First-principles data

rev-vdW-DF2//r2SCAN+rVV10 predicts that RuO4 adsorbed on a full inhibitor layer of 2,2,6,6-tetramethyl-3,5-heptanedione (enol) (bound by Hthd + NH2* → C11H19O2* + NH3; 1.7 per nm²), less one molecule per cell, on amorphous Si₃N₄ with 4.3×10¹⁴ cm⁻² NH₂ and 4.3×10¹⁴ cm⁻² NH (surface cell area 1.16 nm²) (remark: not checked against measurements; one patch of a glass that a learned potential made; the reference layer relaxed to a lower form; the slab has a lower form) has a molecular ΔE_ads (negative for binding) of -0.67 eV. HSE06-D3(BJ)//r2SCAN+rVV10 predicts that HfCl4 adsorbed on a full inhibitor layer of butyltrihydroxysilane (bound by Si(nBu)(OH)3 + H* → SiC4H11O2* + H2O; 2.8 per nm²) on amorphous SiO₂ film surface with an areal OH density of 4.1/nm² (surface cell area 1.45 nm²) (remark: not checked against measurements; one patch of a glass that a learned potential made; the slab has a lower form) has a molecular ΔE_ads (negative for binding) of -1.61 eV. optB88-vdW//r2SCAN+rVV10 gives aniline adsorbed on clean (110) surface of RuO₂ (surface cell area 1.18 nm²) (remark: not checked against measurements; its electronic state is in doubt; r2SCAN+rVV10's magnetism here may be an artefact) a molecular ΔE_ads (negative for binding) of -2.47 eV. rev-vdW-DF2//r2SCAN+rVV10 predicts that MoO2Cl2 adsorbed on a full inhibitor layer of butyl(dimethylamino)dimethylsilane (bound by SiMe2(nBu)(NMe2) + H* → SiC6H15* + C2H7N; 2.7 per nm²), less one molecule per cell, on amorphous Al₂O₃ film surface with an areal OH density of 7.2/nm² (surface cell area 1.11 nm²) (remark: not checked against measurements; includes a rearrangement of the surface; one patch of a glass that a learned potential made; the reference layer relaxed to a lower form; the slab has a lower form) has a molecular ΔE_ads (negative for binding) of -0.74 eV. RPBE//r2SCAN+rVV10 gives pyridine adsorbed on clean (100) surface of TiN (surface cell area 1.16 nm²) (remark: not checked against measurements) a molecular ΔE_ads (negative for binding) of 0.49 eV. r2SCAN+rVV10 gives MoCl5 adsorbed on a full inhibitor layer of diethyl disulfide (bound by Et2S2 → 2 C2H5S*; 2.7 per nm²) on W(110) (clean surface) (surface cell area 1.48 nm²) (remark: not checked against measurements; the inhibitors move aside, over an unknown barrier) a molecular ΔE_ads (negative for binding) of -3.95 eV. r2SCAN+rVV10 predicts that N,N-dimethylaniline adsorbed on Ru(0001) (clean surface) (surface cell area 1.01 nm²) has a molecular ΔE_ads (negative for binding) of -3.63 eV. RPBE//r2SCAN+rVV10 predicts that butyltrihydroxysilane adsorbed on Mo(110) (clean surface) (surface cell area 1.12 nm²) (remark: not checked against measurements) has a molecular ΔE_ads (negative for binding) of 0.06 eV.